Relaxed structures from a DFT study of P at the Σ7 (321)[-111] symmetric tilt grain boundary in fcc Cu

They can include metastable forms and reference structures, such as a clean host or a free molecule. Learned potentials proposed many of the starting structures, and made any amorphous part.

A bicrystal and its third vector (Cu199P), relaxed in r2SCAN:
200
Lattice="8.2576 -3.8621 0.0014 8.2576 7.7243 0.0012 0.0039 -0.0003 24.4426" pbc="T T T"
Cu 5.231 -0.895 0.663
Cu 11.422 -0.895 0.665
Cu 9.357 2.967 0.664
Cu 15.549 2.966 0.666
Cu 3.298 0.563 1.05
Cu 9.488 0.562 1.052
Cu 7.425 4.424 1.052
Cu 13.619 4.426 1.052
Cu 9.489 -2.154 1.672
Cu 7.423 1.711 1.671
Cu 13.617 1.709 1.673
Cu 11.554 5.573 1.671
Cu 7.429 -0.767 1.843
Cu 5.363 3.095 1.843
Cu 11.555 3.097 1.847
Cu 9.491 6.956 1.842
Cu 7.428 -3.176 2.509
Cu 5.365 0.685 2.506
Cu 11.555 0.687 2.508
Cu 9.492 4.547 2.513
Cu 5.385 -1.777 3.016
Cu 3.319 2.084 3.014
Cu 9.51 2.083 3.016
Cu 7.448 5.946 3.016
Cu 3.285 -0.411 3.424
Cu 9.477 -0.412 3.425
Cu 7.413 3.451 3.427
Cu 13.606 3.453 3.426
Cu 1.234 0.922 3.958
Cu 7.426 0.92 3.959
Cu 5.36 4.782 3.956
Cu 11.555 4.783 3.957
Cu 7.436 -1.531 4.393
Cu 5.371 2.329 4.391
Cu 11.562 2.33 4.393
Cu 9.5 6.195 4.394
Cu 5.357 -0.143 4.903
Cu 11.546 -0.144 4.901
Cu 9.483 3.715 4.907
Cu 15.679 3.722 4.906
Cu 3.299 1.226 5.381
Cu 9.488 1.225 5.384
Cu 7.426 5.092 5.38
Cu 13.622 5.094 5.384
Cu 3.297 -1.256 5.827
Cu 9.486 -1.257 5.832
Cu 7.422 2.602 5.829
Cu 13.615 2.607 5.829
Cu 1.239 0.116 6.337
Cu 7.427 0.107 6.333
Cu 5.36 3.969 6.325
Cu 11.556 3.974 6.326
Cu 7.423 -2.356 6.822
Cu 5.356 1.499 6.819
Cu 11.546 1.501 6.811
Cu 9.485 5.364 6.814
Cu 5.365 -0.962 7.286
Cu 3.29 2.889 7.269
Cu 9.488 2.89 7.295
Cu 7.427 6.762 7.282
Cu 3.306 0.39 7.778
Cu 9.489 0.384 7.781
Cu 7.425 4.254 7.759
Cu 13.621 4.258 7.769
Cu 9.479 -2.088 8.224
Cu 7.416 1.758 8.209
Cu 13.617 1.766 8.2
Cu 11.548 5.63 8.202
Cu 5.355 3.132 8.72
Cu 11.558 3.134 8.72
Cu 9.494 6.994 8.727
Cu 7.428 -0.722 8.75
Cu 11.551 0.682 9.224
Cu 7.395 -3.164 9.272
Cu 5.351 0.705 9.295
Cu 9.46 4.557 9.265
Cu 5.366 -1.767 9.624
Cu 3.303 2.092 9.615
Cu 9.502 2.079 9.635
Cu 7.439 5.957 9.622
Cu 7.389 3.384 10.112
Cu 13.605 3.359 10.145
Cu 3.281 -0.501 10.16
Cu 9.47 -0.504 10.211
Cu 1.211 0.899 10.541
Cu 5.341 4.785 10.537
Cu 11.531 4.777 10.531
Cu 7.433 0.939 10.58
Cu 7.472 -1.522 11.391
Cu 5.451 2.406 11.425
Cu 11.672 2.396 11.418
Cu 9.584 6.216 11.413
Cu 5.284 -0.196 11.704
Cu 11.492 -0.165 11.715
Cu 9.424 3.625 11.7
Cu 15.62 3.657 11.706
P 9.605 1.249 11.767
Cu 3.306 1.253 11.81
Cu 7.451 5.073 11.811
Cu 13.605 5.076 11.815
Cu 9.207 -2.939 12.884
Cu 7.081 0.915 12.911
Cu 5.101 4.759 12.895
Cu 11.279 4.762 12.885
Cu 9.107 -0.497 13.18
Cu 2.891 -0.554 13.257
Cu 7.023 3.322 13.316
Cu 13.222 3.298 13.289
Cu 9.113 2.104 13.811
Cu 4.96 -1.711 13.893
Cu 2.892 2.148 13.901
Cu 7.041 6.011 13.891
Cu 7.019 -3.099 14.064
Cu 4.939 0.753 14.096
Cu 9.093 4.614 14.072
Cu 11.202 0.738 14.164
Cu 7.035 -0.69 14.72
Cu 4.967 3.163 14.742
Cu 11.161 3.175 14.737
Cu 9.094 7.042 14.721
Cu 9.066 -2.061 15.21
Cu 7.014 1.773 15.243
Cu 13.217 1.78 15.25
Cu 11.134 5.643 15.233
Cu 9.11 0.41 15.634
Cu 2.908 0.407 15.652
Cu 7.043 4.275 15.661
Cu 13.237 4.277 15.653
Cu 9.097 2.928 16.131
Cu 4.968 -0.925 16.18
Cu 11.157 -0.931 16.193
Cu 15.292 2.943 16.177
Cu 7.023 -2.332 16.609
Cu 4.956 1.525 16.622
Cu 11.152 1.531 16.623
Cu 9.086 5.392 16.608
Cu 0.843 0.15 17.11
Cu 7.039 0.137 17.123
Cu 4.973 4 17.131
Cu 11.164 4.006 17.124
Cu 2.9 -1.232 17.603
Cu 9.093 -1.229 17.6
Cu 7.034 2.63 17.602
Cu 13.225 2.635 17.61
Cu 9.097 1.254 18.043
Cu 2.902 1.252 18.054
Cu 7.034 5.119 18.051
Cu 13.227 5.119 18.053
Cu 9.095 3.745 18.531
Cu 4.966 -0.112 18.552
Cu 11.156 -0.112 18.555
Cu 15.289 3.753 18.551
Cu 7.037 -1.505 19.04
Cu 4.973 2.356 19.042
Cu 11.165 2.357 19.038
Cu 9.101 6.221 19.032
Cu 9.096 -2.898 19.501
Cu 7.032 0.963 19.5
Cu 13.224 0.964 19.506
Cu 11.159 4.823 19.503
Cu 2.9 -0.394 19.993
Cu 9.094 -0.392 19.992
Cu 7.032 3.472 19.988
Cu 13.224 3.472 19.997
Cu 4.973 -1.767 20.427
Cu 2.909 2.096 20.425
Cu 9.103 2.096 20.421
Cu 7.038 5.959 20.425
Cu 9.094 4.585 20.942
Cu 7.029 -3.136 20.953
Cu 4.965 0.724 20.954
Cu 11.157 0.726 20.955
Cu 7.055 -0.7 21.491
Cu 4.992 3.162 21.49
Cu 11.184 3.161 21.49
Cu 9.118 7.022 21.49
Cu 9.084 -2.094 21.842
Cu 7.021 1.771 21.838
Cu 13.213 1.768 21.845
Cu 11.147 5.629 21.842
Cu 2.91 0.5 22.371
Cu 9.102 0.499 22.37
Cu 7.04 4.361 22.369
Cu 13.231 4.363 22.376
Cu 4.98 -0.92 22.761
Cu 11.173 -0.918 22.762
Cu 9.108 2.945 22.757
Cu 15.298 2.944 22.762
Cu 6.93 -2.384 23.634
Cu 4.866 1.476 23.634
Cu 11.055 1.477 23.634
Cu 8.993 5.339 23.63
Cu 0.889 0.192 23.916
Cu 7.086 0.193 23.918
Cu 5.022 4.054 23.918
Cu 11.21 4.054 23.918
Cu 2.877 -1.229 24.034
Cu 9.072 -1.231 24.036
Cu 7.008 2.632 24.034
Cu 13.195 2.632 24.039
